DFT results

r²SCAN+rVV10 predicts that a free-standing (001) slab of tetragonal (P42/nmc) HfO$_2$ with 4 cation layers (indexed on a 3.6 × 3.6 × 5.2 Å cell, bare) (remark: not checked against measurements; it may have no barrier to the lower form; only metastable) has a tensile (+) or compressive (−) surface stress along the cell's 5.04 Å axis of 2.21 N/m, a surface stress τ transverse to the 5.04 Å unit-cell edge (τ > 0 tensile) of 2.21 N/m and an absolute off-diagonal component of the surface stress tensor, with one axis along the 5.04 Å cell edge of 6.36 N/m.

r²SCAN+rVV10 predicts that a slab model of the orthorhombic Pca21 Hf$_{0.5}$Zr$_{0.5}$O$_2$ (100) surface (free-standing, 2 cation layers) (polar axis c, Hf and Zr in alternate planes, with 2 H2O taken up on each face per 26 Å² cell) (remark: not checked against measurements) has a tensile (+) or compressive (−) surface stress along the cell's 5.04 Å axis of 0.74 N/m, a surface stress τ transverse to the 5.04 Å unit-cell edge (τ > 0 tensile) of -1.09 N/m and an absolute off-diagonal component of the surface stress tensor, with one axis along the 5.04 Å cell edge of 1.20 N/m.